Computed values

Within DFT-r2SCAN, orthorhombic BaNb₂Si₄O₁₄ (Cmm2) is found to have a density ρ of 3.51 g/cm3, a formation energy ΔE_cp relative to the most competing phases of 27 meV/atom and an E_coh per atom of 6.54 eV per atom.

Within DFT-r2SCAN, hexagonal Li₃Sn₃Ge₂ (P6₃/mcm) is found to have a density ρ of 5.41 g/cm3, a formation energy ΔE_cp relative to the most competing phases of 203 meV/atom, an E_coh per atom of 2.81 eV per atom and a D(E_F) of 0.36 per eV per atom.